Calculated properties

H$_{3}$PO$_{4}$-mediated hydrolytic Ge–Ge scission of Ge(GeH$_{3}$)$_{3}$-GeH$_{3}$, a cluster model for germanium, in water, 1 M etchant, +3 explicit H2O, direct reaction, no adduct formed
functional: ωB97M-V/SMD//B3LYP-D4
remark: this method missed its lab check
ΔE$_{el}$(separated reactants → reactant complex): -34.6 kJ mol⁻¹
electronic energy of the first transition state relative to the separated reactants (Ge-O forms and Ge-Ge breaks): 125.5 kJ/mol
electronic energy of the reaction intermediate (bond broken, new group bound to the centre) relative to the isolated reactants: 121.1 kJ mol⁻¹
electronic energy ΔE of the second TS (transfer of H) measured from the separated reactants: 126.1 kJ mol⁻¹

bare Ta(110), C atom (in CO; bonded to O, and to 3 Ta of the surface) of reacted CO2 (split into CO (on Ta) and O (on Ta)), coverage 0.81 per nm²
functional: PBEsol ΔSCF on r2SCAN+rVV10 geometries
remark: not checked against measurements; other products may be lower
C 1s BE shift from C with 2 bonded O neighbors in CO$_{2}$ vapor (WF of the adsorbate-free surface added): -8.35 eV

bare wurtzite ZnO(10-10), ligand transfer O* + PF5 → O-PF4* + F*, which hands F to a top Zn atom (originally bonded to 3 O), 1.34 nm² cell
functional: r2SCAN+rVV10
Bader charge of the reacting Zn at the TS: 1.32 e
Bader charge of the reacting O at the TS: -1.47 e
Bader charge of the reacting P at the TS: 3.94 e
Bader charge of the reacting F at the TS: -0.75 e

Pt (No. 225), substitutional V on the Pt site at the maximum of the generalized stacking fault energy (GSFE) curve for 1/6[11-2] slip on the (111) plane
functional: RPBE on r2SCAN geometries
remark: not checked against measurements; the reference site may not be converged; this method finds another magnetic state
E$_{seg}$ at the site nearest the fault plane, negative for binding: 0.021 eV
segregation energy at the lowest-energy site near the fault (negative = bound): -0.041 eV

the reaction H2O2* → OOH* + H* on Ir(111) precovered with 2.9 PF3 per nm², 1.03 nm² cell
functional: harmonic transition-state theory on rev-vdW-DF2
remark: this method missed its lab check on clean surfaces' barriers; any barrier to entering the layer is left out; may be too fast, as any rise to the separated fragments isn't counted; a reactant or product has no intact minimum; further bonds break past the saddle
log₁₀ of the reaction probability per gas-surface collision at 300 °C, without blocking by the layer: -1.6

reactant complex of the gas-phase ligand exchange AlH(CH3)2 + Al(N(CH3)2)3 → AlH(N(CH3)2)(CH3) + Al(N(CH3)2)2(CH3), multiplicity = 1
functional: ωB97X-D3(BJ)
entropy relative to the separated reactants at 298 K and 1 bar: -182.4 J/(mol K)
interatomic distance of the additional Al···Al contact between the reactants: 2.66 angstrom
bond order from Mayer analysis of the extra Al···Al contact between the two reacting species: 0.16
additional inter-reactant H–Al bond distance: 1.73 angstrom
Mayer bond index of the additional H–Al bond joining the two reactants: 0.51
Σq_Hirshfeld (atoms of reactant 1): -0.05 e

N DB with two Si back bonds and one Ga back bond near the Si$_{3}$N$_{4}$/Al$_{0.25}$Ga$_{0.75}$N interfaces on the polar faces, amorphous Si$_{3}$N$_{4}$ on Al$_{0.25}$Ga$_{0.75}$N(0001) (metal polarity), interface 1, 1.4 Å into the Si$_{3}$N$_{4}$
functional: TASK
remark: one site in one model; shallow levels aren't counted; the carrier is trapped on other atoms nearby
charge state with minimum formation energy at the Al$_{0.25}$Ga$_{0.75}$N VBM: 1 e
stable charge state at the CBM of Al$_{0.25}$Ga$_{0.75}$N: -1 e

AlI$_{2}$* on Al/Cu-terminated η2-CuAl(001), Miller indices in the b < c < a setting
functional: RPBE//rev-vdW-DF2
remark: the same calculation in rev-vdW-DF2 missed its lab check; some starts fell apart, so it may be short-lived
E$_{form}$ (ref. Al(s), HI(g), H$_{2}$(g)): -2.59 eV

NV$_{2}$ (No. 162), Cr$_{\mathrm{V}}$
functional: optB86b-vdW on r2SCAN geometries
magnetic moment on the Cr atom: 0 μ_B

HfN (No. 225), Cd in solid solution, Δμ$_{i}$ ≤ 0 and vacancy E$_{f}$ ≥ 0 as the only bounds on the rich limits, no limits from other compounds
functional: optB86b-vdW on r2SCAN geometries
remark: the same calculation in r2SCAN missed its lab check
equilibrium E$_{a}$ for Hf-vacancy-assisted diffusion from the ground-state site, Hf-rich: 5.91 eV
activation energy for N-vacancy-mediated diffusion at equilibrium under Hf-rich conditions, referenced to the most stable site: 5.51 eV
activation energy for Hf-vacancy-mediated diffusion at equilibrium under N-rich conditions, referenced to the most stable site: 4.25 eV
equilibrium E$_{a}$ for N-vacancy-assisted diffusion from the ground-state site, N-rich: 10.49 eV

second transition state in the aqueous cleavage of the Si-O bond of Si-OH at a corner of the cage Si4O6, whose other corners bear H (a cluster model of SiO2) by acid hydrolysis with H3O⁺, 3 further explicit waters, etchant at 1 mol/L, associative path; at this point: H transfer
functional: B3LYP-D4/C-PCM
r(Si–O_leaving): 1.711 angstrom
imaginary frequency magnitude: 301 cm^-1

bilayer of PtSSe (Se-Pt-S from the bottom) on ZrS$_{2}$ in AbC AcB stacking, site order bottom to top, uppercase = anion, coherently strained layers
functional: DFT (LDA)
remark: not checked against measurements
valence band edge E$_{v}$ relative to the vacuum above the top surface: -6.519 eV
conduction-band minimum (CBM) measured from the upper-surface vacuum level: -6.203 eV

tetragonal (P42/nmc) ZrO2 with Ba on 6.25% of the cation sites and Ta on 12.5% of the cation sites, stress-free, one quasi-random Zr26Ta4Ba2O64 cell
functional: DFT (LDA)
remark: the same calculation in r2SCAN+rVV10 missed its lab check; the tetragonal cell is distorted, and is tetragonal only on average
mean strain-clamped static permittivity, electronic plus ionic: 31.7
smallest principal component of the clamped static dielectric tensor: 29.6
middle principal static relative permittivity at fixed strain: 31.0
maximum principal value of the clamped static dielectric tensor (constant strain): 34.6

N_3≡Sb configuration, Sb substituting for the dangling-bond Si, near the interface of Si$_{3}$N$_{4}$ on the polar GaN faces, interface 2 between GaN (N face, (000-1)) and amorphous Si$_{3}$N$_{4}$, 5.1 Å into the Si$_{3}$N$_{4}$
functional: DFT (r2SCAN)
remark: one site in one model; one charge is only metastable; the glass itself may hold the carrier; the carrier is trapped on other atoms nearby; the same calculation in HSE06 missed its lab check
+1/0 CTL relative to the GaN VBM: 0.47 eV

0.5 ML O(3-fold hollow)/Mo(110)-(2×1), N atom (bonded to 2 C and Ti, and to Mo of the surface; one of 2 alike) of intact adsorbed Ti(NMe2)4, at a coverage of 0.89/nm²
functional: r2SCAN on r2SCAN+rVV10 geometries
remark: at best metastable, as a reacted form is lower
Bader charge on N in the ground state: -1.22 e
q$_{Bader}$(N) with the core hole (hole charge included): -1.19 e
Bader electron gain ΔN of the adsorbate in response to core ionization (overestimates the transferred charge): 0.55
spread of the N 1s initial-state shifts across like atoms (highest minus lowest): 0.09 eV

α-hydrogen elimination Ru(C2H5)Cp(CO)2* → Ru(CH3CH)Cp(CO)2* + H* over Ru(10-15) precovered with 4.1 C$_{2}$H$_{5}$ per nm², slab area 1.69 × 10⁻¹⁴ cm² per cell
functional: RPBE//rev-vdW-DF2
remark: any barrier to entering the layer is left out
E$_{TS}$ relative to the gas-phase reactant: 1.15 eV

the reaction H2O* → OH* + H* on Rh(111) precovered with 1.9 acac per nm², 1.57 nm² cell, acac: acetylacetonate
functional: optB88-vdW//rev-vdW-DF2
remark: not checked against measurements
Δ$_{r}$E for separately adsorbed species: 0.27 eV

NW$_{2}$ (No. 141), free-standing [110] nanowire (d = 0.48 nm), 9 atoms per unit cell, composition W$_{6}$N$_{3}$, T = 300 K, transport along the wire axis
functional: DFT (r2SCAN)
remark: not checked against measurements; partly reconstructed from the ideal cut; magnetic here, unlike the bulk, perhaps spuriously; functionals differ widely on its moments; another spin state competes
ballistic conductance: 1.00 G₀
area-specific ballistic conductance G$_{bal}$/A: 0.433 ×10¹⁵ S/m²
ratio of ballistic conductance per cross-sectional area to that of the bulk: 0.498
electrical conductivity normalized to the bulk value for the same constant relaxation time: 0.351
fraction of the ballistic conductance carried by the more conductive spin channel: 50 %

SiGe (F-43m) with Be on 3.12% of the Si sites (7.3×10²⁰ cm⁻³), ordered alloy, periodic array of neutral dopants, at the undoped r2SCAN lattice, no spin-orbit coupling
functional: LAK on r2SCAN geometries
remark: not checked against measurements
change in VBM energy due to doping, with the host atom cores as reference: 0.195 eV
Bloch character retained by the valence band edge: 94 %
Be share of the VB edge: 3.4 %
change in CBM energy due to doping, with the host atom cores as reference: 0.097 eV
spectral weight P$_{Km}$(k) of the conduction band edge state: 99 %
CBM weight on Be: 0.3 %

clean InN(000-1) with a 2×2 In-adatom reconstruction, reaction GaCl3(g) → GaCl2* + Cl* (dissociative adsorption; GaCl2 goes to the In adatom and Cl to the N rest atom) at an adatom and the nearest rest atom (bare In and bare N), slab model with a 1.30 nm² lateral cell
functional: r2SCAN+rVV10
ΔZPE‡ (transition state minus adsorbed state): -0.04 eV
zero-point vibrational energy (ZPVE) correction to the TS energy, relative to the separated reactants: -0.01 eV
ZPE correction to the adsorption energy of the unreacted adsorbed state: 0.03 eV
zero-point vibrational energy (ZPVE) correction to the reaction energy of the product relative to the separated reactants: 0.02 eV

a-Ga-Zn-O (cation ratio Ga:Zn = 1:1), O atom (bonded to 1 Ga and 2 Zn; 2.89 Å from the defect) at an O vacancy with one H 2.2 Å away (charge -1; as H on metal; the missing O was bonded to 2 Ga and 2 Zn; the metals nearest to the vacant site are Ga at 1.4 Å, Ga at 1.6 Å, Zn at 2.1 Å, Zn at 2.6 Å and Zn at 2.7 Å)
functional: DFT (r2SCAN)
remark: such values missed their lab check; a learned potential made the glass; metals trap two of the electrons
¹⁷O quadrupole coupling constant (C_Q): -4.25 MHz
η$_{Q}$: 0.65

short-circuited TiN(111)/HfO$_{2}$(001)/TiN(111) capacitor with a polar Pca2_1 film and Ti-terminated electrodes, 8 cation planes thick, rock-salt TiN strained to fit the film, abrupt single-domain model, polarization counted from cubic fluorite, with 1 O added for each outermost cation at its top interface, at the top electrode
functional: PBEsol on r2SCAN+rVV10 geometries
remark: the same calculation in r2SCAN+rVV10 missed its lab check; includes any change in the interface's bonding
change in electron Schottky barrier height on polarization reversal (P away from minus toward the electrode): 0.61 eV

GeO$_{2}$(110) (rutile, initially clean) following 1:2 O-to-Br exchange of 1.9 O/nm², periodic surface cell, 1.07 nm² in area
functional: r2SCAN+rVV10
remark: from a provisional projection; sensitive to the slab's thickness
bond-averaged Br-Ge ICOHP for added Br atoms with Ge coordination number 1: -5.92 eV
average Br–Ge ICOBI of added Br atoms coordinated to 1 Ge: 0.83

Ge, As$_{\mathrm{Ge}}$–N$_{\mathrm{Ge}}$ center, at the measured lattice, charge 0, C3v symmetry, local vibrational mode: the only one, 2-fold degenerate
functional: DFT (r2SCAN)
vibrational frequency in the harmonic approximation: 573 cm^-1
harmonic wavenumber for a supercell of 64 lattice sites with single-k-point sampling: 589 cm^-1
harmonic LVM frequency (defect nitrogen as ¹⁵N instead of ¹⁴N): 555 cm^-1

AlMo$_{3}$ (No. 223), Cr$_{3}$Si structure, under uniaxial tensile stress along [100]
functional: DFT (r2SCAN)
remark: past the first instability in r2SCAN
bond length d of the most stretched Mo–Mo pair at a tensile strain of 35%: 3.338 angstrom

reaction SiHCl3* → SiHCl2* + Cl* on Si-terminated PtSi(011) (axes b < a < c) precovered with 3.8 PF3 per nm², slab area 1.58 × 10⁻¹⁴ cm² per cell
functional: harmonic transition-state theory on r2SCAN+rVV10//rev-vdW-DF2
remark: the same calculation in rev-vdW-DF2 missed its lab check on clean surfaces' barriers; the layer has a lower arrangement that the search missed; the barrier may be too high, as the path starts above the reactants' lowest state; the layer rearranges into a higher form than its reference, and a lower one may exist; the saddle is mainly another motion than the bond's breaking; may be too fast, as any rise to the separated fragments isn't counted
log10 k$_{fwd}$ (s⁻¹) at 200 °C: 5.0
log10 k$_{fwd}$ (s⁻¹) at 300 °C: 6.2
log10 k$_{fwd}$ (s⁻¹) at 400 °C: 7.1
log₁₀ of the reaction probability per gas-surface collision at 300 °C, without blocking by the layer: -6.1

reaction of H$_{3}$O⁺(aq) with the AlP model cluster Al(OH)$_{2}$(H$_{2}$O)-PH$_{2}$ that hydrolyzes the Al–P bond, 1 M etchant, +3 explicit H2O, hydrolytic cleavage
functional: ωB97M-V/SMD//B3LYP-D4
remark: this method missed its lab check; the metal has fewer neighbors than in many solids, so may react far more easily than its film; the metal may hold too few waters; ωB97M-V's barriers on metals are below measured ones
gas-phase electronic term ΔE‡_gas of the Gibbs energy of activation at 25 °C: 50.4 kJ mol⁻¹
continuum solvation correction ΔΔG_solv to the free-energy barrier at 25 °C: -1.4 kJ mol⁻¹
vibrational zero-point term in the activation Gibbs energy at T = 25 °C: -10.0 kJ mol⁻¹
thermal correction to ΔH‡ at 25 °C (ZPE not included): -1.5 kJ mol⁻¹
entropic contribution (−TΔS‡) to the Gibbs free energy of activation at 25 °C: 3.4 kJ mol⁻¹

wurtzite GaN (P63mc), Be on Ga's site next to P on N's site, in its lowest form at each charge
functional: hybrid DFT (HSE06)
remark: not checked against measurements
relaxation volume (charge state -1, electron reservoir at the VBM): 6.9 Å^3
trace of the relaxation volume tensor for q = -1, E$_{F}$ at the CBM: 0.8 Å^3
sensitivity of the defect formation energy to biaxial tensile strain in the (001) plane, charge state -1, electron chemical potential at the VBM: -106 meV/%
strain sensitivity of the defect formation energy under [100] uniaxial tensile stress, signed minimum over orientations (q = -1, Fermi level at VBM): -46 meV/%
formation energy change per unit tensile strain under [100] uniaxial stress, highest value over orientations, q = -1, E$_{F}$ at the valence band maximum: -15 meV/%

ZrSi2 (Cmcm), interstitial S, most stable site, S takes a site of Si and pushes that atom out, S next to 3 Si and 4 Zr, host Si displaced off the lattice sites, S taken from S2 gas
functional: DFT (r2SCAN)
remark: not checked against measurements
E$_{sol}$ (no ZPE): 2.56 eV
solution energy E$_{sol}$ including zero-point energy: 2.58 eV

regular Si–O bond in the interfacial region of Si$_{4}$O$_{5}$N$_{2}$ on Si(001), 1.4 Å into the amorphous Si4O5N2 from interface 1, total charge 0, reaction: among the atoms of Si-O + H2O, a step that breaks O-H and forms Si-O and O-H
functional: DFT (r2SCAN)
remark: one path at one site in one model; a more direct path may be much lower; not checked against measurements
forward barrier height: 1.94 eV
E$_{a}$,rev: 1.02 eV

a-In-Ga-O (cation ratio In:Ga = 1:5), O atom (of those within 4 Å) whose 1s level changes most at interstitial H (charge -1)
functional: HSE06 ΔSCF on r2SCAN geometries
remark: not checked against measurements; a learned potential made the glass; some sites include a lasting rearrangement of the glass; most sites probably have a lower form
O 1s XPS BE shift variability between sites (1 SD, n = 32): 0.41 eV

reaction Al(CH3CH(CH2)CH3)(dmap)* → Al(CH3CH(CH2)CH3)* + dmap* on Al-terminated NiAl(100), dmap: 1-dimethylamino-2-propoxide
functional: harmonic transition-state theory on r2SCAN+rVV10//rev-vdW-DF2
remark: the same calculation in rev-vdW-DF2 missed its lab check on barriers; DFT didn't follow the whole path
log10 k$_{fwd}$ (s⁻¹) at 200 °C: 3.2
log10 k$_{fwd}$ (s⁻¹) at 300 °C: 4.9
log10 k$_{fwd}$ (s⁻¹) at 400 °C: 6.1
common logarithm of the rate constant of the back reaction in s⁻¹ per site, at 300 °C and unit coverages: 2.3